Calculated properties

compound  symmetry  system  method  remark  γ_surf [J/m^2]
Pt2CuIn4(10-11) surface  R-3m, #166  7.4 Å film  DFT (LDA)  doubtful: it includes the strain energy of another functional's geometry  0.9
Ca2Pd6As3(10-10) surface  P-62m, #189  12.6 Å film  DFT-PBEsol  -  0.9
Nb2Au(100) surface  P4/nmm, #129  5.0 Å film  MACE-MPA-0 (machine-learned potential)  -  1.9
Na2CdGeO4  I-4  (100) surface, 7.7 Å film  DFT-r2SCAN  -  1.0